GeSi2O6 [No. 5] (+2% uniaxial strain along [001], other dimensions held) was studied in HSE06@PBE, where its calculated electronic band gap equals 6.42 eV.